According to CCSD(T)//ωB97X-D3(BJ), the gas-phase dissociative electron attachment e⁻ + Me-amd → CH3NCNCH3 + CH3⁻ (parent molecule: the neutral radical of the N,N'-dimethylacetamidinato ligand) (remark: not checked against measurements) has a thermochemical threshold Eth(0 K) of 1.06 eV.

At the PBEsol at r2SCAN's lattice level, a Mg-for-Si substitution next to a P-for-Si substitution in α-quartz silica [P3221, #154] (defect charge -1, C1 point symmetry) shows a minimum P-O bond distance at the defect site of 1.479 angstrom.

At the r2SCAN level, an In atom (bonded to 5 O and 1 H; to 6 O without the defect; 2.19 Å from the defect) at an O vacancy holding one H (charge +1; as H on metal; the missing O was bonded to 3 In; nearest metals In at 2.1 Å, In at 2.1 Å, In at 2.2 Å, Zn at 2.9 Å and Ga at 3.4 Å) in non-crystalline InGaZnO4 formed by cooling at 3 kelvin per picosecond (remark: such values missed their lab check, which had only other elements; a learned potential made the glass) shows a C_Q(¹¹⁵In) of -206 MHz and a quadrupole asymmetry parameter η of 0.35.

According to transition-state theory with Eckart tunneling on PBE0-D3(BJ)//ωB97X-D3(BJ), the gas-phase reaction WCl5 + cyclo[NHSiH2NHSiH2] → W(cyclo[NSiH2NHSiH2])Cl4 + HCl (second reactant: a molecular model of a silazane ring of two Si; surface modeled: silicon nitride) (remark: not checked against measurements; a structure keeps a stray imaginary mode; overstated, as the saddle lies below the reactants; strong spin-orbit coupling is left out) has a log10(k∞/cm³ molecule⁻¹ s⁻¹) at 100 °C of -12.3, a log10(k∞/cm³ molecule⁻¹ s⁻¹) at 200 °C of -12.9, a log10(k∞/cm³ molecule⁻¹ s⁻¹) at 300 °C of -13.2 and a log10(k∞/cm³ molecule⁻¹ s⁻¹) at 400 °C of -13.4.

At the ωB97M-V//r2SCAN+rVV10 level, the reaction AlI* + F* + SiI4(g) → AlI2* + SiFI3(g) at a top Al atom (originally bonded to 5 F) on α-AlF3(01-12) at its fivefold site (1.92 nm² cell) (remark: not checked against measurements; a state may be metastable) shows a reaction energy of the ligand's uptake of 0.61 eV.

At the transition-state theory on HSE06-D3(BJ)//r2SCAN+rVV10 level, the reaction [C2H5O]* + MoO2Cl2 → Cl* + [C2H5O]MoO2Cl at a full inhibitor layer of ethanol (bound by EtOH + OH* → C2H5O* + H2O; 5.4 per nm²), less one molecule per cell, on amorphous Al2O3 with 7.2 OH per nm² (1.11 nm² cell, gas at 10 Pa) (remark: not checked against measurements; one patch of a glass that a learned potential made; the slab has a lower form; with estimated vibrations) shows an Arrhenius activation energy at 400 °C, relative to the adsorbed state of 0.46 eV, a decadic logarithm of the rate coefficient in s⁻¹ for reaction out of the adsorbed state at 400 °C of 10.0, a log10 of the backward rate constant (s⁻¹) at 400 °C of 10.3 and a log10 of the fraction of impinging molecules that react at 400 °C of -1.4.

According to r2SCAN ΔSCF on r2SCAN+rVV10 geometries, a surface Si atom (bonded to 3 Si, and to Hf of the adsorbate; 0.3 Å below the adsorbate-free surface's top heavy atom) beside the adsorbed product of the step HfCp(NMe2)3 → Hf(C5H5)(NMe2)2* + NMe2* on clean Si(100)-p(2×2) with buckled dimers (0.85 nm⁻² coverage) (remark: its lab check passed, but had no case like this; the product may have lower forms) has a Si 2p3/2 binding energy (referenced to the vacuum level of the adsorbate-free surface, calibrated to one measured line) of 103.99 eV, a Si 2p3/2 BE shift from the substrate signal of -0.25 eV, a Si 2p3/2 BE shift from the substrate line (initial-state part only) of -0.23 eV and a final-state relaxation term in BE(Si 2p3/2) − BE(substrate Si 2p3/2) of -0.02 eV.

At the rev-vdW-DF2 level, an ordered monolayer of the thiol C10H5F17S (R-SH → RS* + H*, R = 1H,1H,2H,2H-perfluorodecyl, H* on a surface anion) on bare monoclinic WO3(001) substrate (molecular coverage 3.69 nm⁻², 2 per periodic cell) (remark: this kind of calculation missed its lab check; such tilts were far too large; protons moved, so the layer isn't quite the equation's product) shows a tail tilt ⟨θ⟩ from the surface normal of 21 °.

At the HSE06 on r2SCAN+rVV10 geometries level, t-Hf0.5Zr0.5O2:Gd (P42/nmc) with 6.25% Gd on the cation sublattice and 1.56% charge-compensating V_O on the O sublattice (coherent with the (001) plane of the polar phase at +1% biaxial strain, in its own most stable orientation, one SQS supercell (Hf15Zr15Gd2O63)) (remark: not checked against measurements; the tetragonal cell is distorted, and is tetragonal only on average; 4f levels left out) shows a HOMO energy relative to the polar Pca2_1 film, anion-aligned of -0.08 eV and a CBM position referenced to the CBM of the polar Pca21 film, using anion alignment of 0.71 eV.

At the LAK on r2SCAN geometries level, a Ga atom (with a share of the trapped electrons; neighbours O at 1.91, 1.96 and 1.99 Å; nearest metal Ga at 2.80 Å; 1.75 Å from the defect) at an O vacancy (charge 0; the missing O was bonded to 2 Ga and 2 Zn; nearest metals Ga at 1.5 Å, Ga at 1.7 Å, Zn at 2.5 Å, Zn at 2.6 Å and Ga at 3.3 Å) in amorphous Ga-Zn oxide (Ga:Zn = 5:1) (remark: such values missed their lab check; a learned potential made the glass) shows a ⁷¹Ga quadrupole coupling constant (C_Q) of -26.2 MHz and a quadrupole asymmetry parameter η of 0.57.

According to ωB97M-V/SMD//B3LYP-D4 with no outer waters, the aqueous conversion of [Fe(C2H7NO)(H2O)4]²⁺ (octahedral, quintet, ligand bound by 1 alcohol OH and 1 amine N, protonated at coordinated alcohol O) to [Fe(C2H7NO)(H2O)5]²⁺ (octahedral, quintet, ligand bound by 1 alcohol OH, protonated at coordinated alcohol O) (balanced by liquid water; ligand, in any protonation state: ethanolamine) (remark: not checked against measurements) has a Gibbs energy change under standard-state conditions at 25 °C of 24.9 kJ/mol.

At the r2SCAN+rVV10 level, CF4 adsorbed on 4H-SiC(0001), with one H on each top Si atom (coverage 1.02 per nm², intact) shows a min. nonbonded d(F···H), F in adsorbate, H in surface of 2.88 angstrom and a largest change in d(C–F) from the free to the adsorbed molecule of -0.001 angstrom.